{"compound": "GeSe₂O₆", "space_group": "P2₁/c, #14", "method": "r2SCAN", "average volume per atom [A^3/atom]": 14.2}
{"compound": "TaNb₅", "space_group": "Cmmm, #65", "method": "mBEEF", "average volume per atom [A^3/atom]": 17.5}
{"compound": "Ta4Au", "space_group": "I4/m", "system": "+1% biaxial strain in the (110) plane", "method": "PET-OMAD-S (machine-learned potential)", "average volume per atom [A^3/atom]": 17.6}
{"compound": "rubidium hydrosulfide (RbHS)", "space_group": "Cmcm, #63", "system": "-2% biaxial strain in the (001) plane", "method": "SevenNet-l3i5 (machine-learned potential)", "average volume per atom [A^3/atom]": 26.9}